DFT results

A step running parallel to [011] on Al-terminated (100) terraces of nickel monoaluminide [No. 221] (unreconstructed, one layer high, from the vicinal (6 -1 1) surface with terraces 12.2 Å wide, third lowest-energy edge termination in PBEsol at midway chemical potentials, whose least coordinated atom is Al with 4 neighbours, with 1 more Al atom per period than the crystal and its terraces would have) was studied in r2SCAN+rVV10 on rescaled PBEsol geometries (remark: this method missed its lab check; run without spin, though a magnetic state lies lower), where its step formation energy per period at chemical potentials midway between the elemental limits equals 1328 meV, its step line energy at the midpoint of the chemical potential range bounded by the pure elements equals 328.8 meV/Å, its nickel-rich step-edge formation energy per repeat (μ_Ni at its pure-element value) equals 2017 meV and its aluminum-rich step-edge formation energy per repeat (μ_Al at its pure-element value) equals 639 meV.